Calculated properties

According to DFT (r2SCAN), orthorhombic Li(N2H4)2(BH4) (Pca21, no. 29) has a r2SCAN band gap without spin-orbit coupling of 6.09 eV.